DFT (PBEsol) run on MoTa2Ti6 [No. 147] finished: lowest q = 0 optical phonon frequency ν_opt (minus sign if imaginary) = 34.90 cm⁻¹